{"compound": "rutile TiO2", "space_group": "P42/mnm", "system": "Ir on Ti's site, charge +1, spin 1, about D2h symmetry, nucleus: Ti with 6 O at 1.88 to 2.05 Å, 3.61 Å from the atom with the most spin, mean of 4 alike", "method": "r2SCAN on HSE06 geometries", "remark": "hardly checked against measurements for such a metal; in a test radical the isotropic part was over 25% off the all-electron value", "isotropic ⁴⁷Ti hyperfine coupling a [MHz]": -0.14, "axial ⁴⁷Ti hyperfine coupling b (A∥ = a + 2b) [MHz]": -0.31}